Simulation summary

| crystal | symmetry | system | functional | remark | result |
|---|---|---|---|---|---|
| α-aluminium oxide | - | (C(O)–C(O)) defect complex | r²SCAN | C_O–C_O(+8) may not be converged; C_O–C_O(+6) may not be converged; the host may rearrange around C_O–C_O(+8); a level of C_O–C_O may be missing | (+6/+8) charge transition level above the VBM -0.70 eV |
| BaSiN2 | Cmce, No. 64 | Si(i) center | HSE | further charges may be stable | (0/+1) charge transition level above the VBM 2.50 eV; (0/+1) charge transition level below the CBM 1.62 eV |
| monoclinic hafnium dioxide | P2_1/c, No. 14 | (Si(Hf)–W(Hf)) defect complex | HSE | - | (+2/+3) charge transition level above the VBM 0.22 eV; (+2/+3) charge transition level below the CBM 5.47 eV; (+1/+2) charge transition level above the VBM 3.16 eV; (+1/+2) charge transition level below the CBM 2.53 eV; (0/+1) charge transition level above the VBM 3.85 eV; (0/+1) charge transition level below the CBM 1.84 eV |
| tetragonal bismuthyl chloride | - | O(Cl) center | DD-RSH-CAM | - | (+2/+3) charge transition level above the VBM 0.20 eV; (+2/+3) charge transition level below the CBM 3.86 eV; (+1/+2) charge transition level above the VBM 0.84 eV; (+1/+2) charge transition level below the CBM 3.22 eV; (0/+1) charge transition level above the VBM 1.39 eV; (0/+1) charge transition level below the CBM 2.67 eV |
| zircon (ZrSiO4) | - | (N(O)–Y(Zr)) defect complex | PBE0 | N_O–Y_Zr(+4) may not be converged; the host may rearrange around N_O–Y_Zr(+1); the host may rearrange around N_O–Y_Zr(+4) | (+1/+4) charge transition level above the VBM 1.75 eV |
| β-tin(II) sulfide | Cmcm, No. 63 | Sn(i) center | HSE | further charges may be stable; By its imaginary polar vibration the perfect crystal would distort at 0 K, and these numbers are for the undistorted form | (+1/+2) charge transition level above the VBM 0.56 eV; (+1/+2) charge transition level below the CBM 0.00 eV; (0/+1) charge transition level above the VBM 0.56 eV; (0/+1) charge transition level below the CBM 0.00 eV |
| WOF4 | I4 | F on O's site | HSE | further charges may be stable | (0/+1) charge transition level above the VBM 4.09 eV; (0/+1) charge transition level below the CBM 2.19 eV |
| K2SrP4O12 | I-4 | interstitial K | DD-RSH-CAM | further charges may be stable | (0/+1) charge transition level above the VBM 9.45 eV; (0/+1) charge transition level below the CBM 1.26 eV |